First-principles data

PBEsol gives AgCrK2Br6 (space group Fm-3m) a largest spin moment on one atom of 2.921 μB.
PBE+U predicts that MnLa2O4 (space group P42/ncm) has a largest spin moment on one atom of 4.510 μB.
PBE predicts that NaLiMn2S4 (space group Pm) (remark: doubtful) has a largest spin moment on one atom of 3.427 μB.
HSE06 predicts that AlMnBi2O6 (space group P4/mmm) (at 8 GPa) has a largest spin moment on one atom of 3.233 μB.
PBE+U predicts that Eu2Zn5Si3 (space group P4mm) has a largest spin moment on one atom of 6.720 μB.
PBEsol predicts that MnCoPtCu (space group Pmmm) has a largest spin moment on one atom of 3.206 μB.
PBE+U predicts that Co2K2Si2O7 (space group P-31m) has a largest spin moment on one atom of 2.740 μB.
LDA predicts that VMg2O4 (space group Fd-3m) (opposite spins on successive (001) layers) has a largest spin moment on one atom of 0.890 μB and an energy relative to the ferromagnetic start of 18.78 meV per V atom.
r2SCAN gives Ti2MnMgO6 (space group R3) a largest spin moment on one atom of 4.470 μB.
r2SCAN predicts that Nd2O2Se (space group P-3m1) (ε_biax = -2% in the (0001) plane) has a largest spin moment on one atom of 2.683 μB.
LDA gives FeCu6GeS8 (space group F-43m) (at 10 GPa) (remark: doubtful) a largest spin moment on one atom of 0.578 μB.
LDA gives GaMn (space group Pm-3m) (same cell size and shape as MnNi) a largest spin moment on one atom of 0.000 μB.
PBE gives AlNiY3S7 (space group P63) (remark: not the ground state; doubtful) a largest spin moment on one atom of 0.036 μB.
r2SCAN gives ordered MnS0.5Te0.5 (space group P3m1) (remark: not the ground state) a largest spin moment on one atom of 4.516 μB.
PBEsol predicts that CoLi6Cl8 (space group Fm-3m) has a largest spin moment on one atom of 2.421 μB.
LDA gives NiFBr (space group R3m) a largest spin moment on one atom of 1.429 μB.